Computed values

Q: What does PBE0@PBE give for Ga₃PAs₂ (space group P3m1, trigonal)?
A: The theoretical band gap E_g is 2.4 eV.

Task: estimate the DFT-LDA result for rhombohedral germanium monoselenide.
Answer: theoretical band gap E_g 0.4 eV
In the lab, GeSe (orthorhombic) shows a band gap of 1.2 eV (approximate value).

Q: What does PBE+D3(BJ) give for the (110) facet of InP (indium(III) phosphide) (12.6 Å film)?
A: The theoretical band gap E_g is 1.1 eV.
Measurements on bulk InP (zinc blende, F-43m) find a band gap of 1.34 eV (300 K).

Q: What does HSEsol give for Sc₂GeSiO₇ (space group Cm, monoclinic)?
A: The theoretical band gap E_g is 6.5 eV.